Simulation summary

1. ordered Ba₀.₇₅Ca₀.₂₅MgBi₂ [I4mm]: PBEsol energy of mixing ΔE_mix (reference states: BaMgBi₂ and CaMgBi₂, both in space group P4/nmm) 7.126 meV atom⁻¹